First-principles data

Crystal; Space group; System; Functional; Remark; Result
Ir1 Si1; Pnma; Zr_Ir center, rich limits set by the pure elements or spontaneous vacancies, ignoring other compounds; r²SCAN; "not checked against measurements; may not be converged with the cell's size"; "solution energy of Zr under Ir-rich conditions, relative to bulk Zr 0.54 eV; solution energy of Zr under Si-rich conditions, relative to bulk Zr -0.93 eV"
surface reaction Co(tmeda)Cl2(a) + Al(a) → Co(tmeda)Cl(a) + AlCl(a) on a Co(0001) slab; -; tmeda: tetramethylethylenediamine; optB88-vdW//rev-vdW-DF2; "the same calculation in rev-vdW-DF2 missed its lab check; a bond is so stretched that an adsorbate may be little more than its pieces; only an estimate, as no saddle converged"; energy barrier measured from the isolated adsorbed reactants 0.03 eV
hydroxylated m-ZrO2(001) (7.5 bridging OH/nm²) after adsorption of 7.5 HF/nm²; -; reaction HF(g) → HF(surface, split or whole), 1.07 nm² cell; RPA@PBEsol//r2SCAN+rVV10; "not checked against measurements; a rebuilt layer, which a real surface needn't reach"; coverage-averaged reaction energy, 0 → this coverage -1.27 eV
clean (100) facet of ZrN; -; ordered monolayer of the thiol C4H10S (R-SH → RS* + ½ H2, R = butyl), 4.77 molecules per nm², 1 per cell; optB88-vdW on rev-vdW-DF2 geometries; "not checked against measurements; noisy by about 0.05 eV"; bare-substrate work function 2.71 eV
Al1 Os1; Pm-3m; free-standing [110] nanowire (d = 1.21 nm), 36 atoms per repeat, as Al18Os18; RPBE on rescaled r2SCAN geometries; this method missed its lab check on elements' work functions; WF 4.40 eV
Mo; Im-3m; (100) cleavage with Cr replacing Mo atoms at the fracture plane, 2.52 Cr per nm² or 1 per 4 primitive cells of the plane, neutral cell, cut between atomic planes 1.58 Å apart; RPBE on rescaled r2SCAN geometries; "not checked against measurements; may be of another magnetic state"; "change in unrelaxed cleavage energy per Cr atom with respect to the pristine crystal -0.77 eV; peak cohesive stress in unrelaxed cleavage, approximated by the stress at r2SCAN's peak-stress opening 36.0 GPa; relative change in peak traction compared with the pure crystal, estimated at the r2SCAN peak opening -3.1 %"
the reaction 5 W(s) + W(CH3)6(g) → 6 WC(s) + 9 H2(g); -; -; rev-vdW-DF2; this method missed its lab check, putting depositions too far uphill; "ΔE_rxn (electronic) -3.92 eV; reaction free energy at 200 °C with each gas at 1 bar -9.65 eV; reaction free energy at 300 °C with each gas at 1 bar -10.49 eV; reaction free energy at 400 °C with each gas at 1 bar -11.33 eV"
B2 Hf1; P6/mmm; AlB2-type structure, in tension along [2-1-10], other stresses relaxed; r²SCAN; past the first instability in r2SCAN; "minimum acoustic wave modulus ρv_min² (12.5% strain in tension) -141.3 GPa; minimum acoustic wave modulus ρv_min² (20% strain in tension) -11550.4 GPa"